barium metasilicate (R$\bar{3}$m), +1.2% (11$\bar{2}$0) biaxial strain by r²SCAN -> atomic volume 12.1 Å³/atom
Ir-Sn-Pb compound Ir$_4$Sn$_3$Pb$_5$ (P$\bar{4}$3m) by vdW-DF3-opt1 -> atomic volume 23.2 Å³/atom
AuBiOTe (Cmme), pressure: 1.5 GPa by r²SCAN -> atomic volume 21.4 Å³/atom
HfV2Ga4 (I4/mmm) by HSE -> atomic volume 15.1 Å³/atom